{"compound": "Sr2HfZrO6", "space_group": "I4/m", "method": "PW91", "volume [Å³ per atom]": 14.1}
{"compound": "SnSiGe₂", "space_group": "P31m", "method": "PET-OMat-S (machine-learned potential)", "volume [Å³ per atom]": 25.9}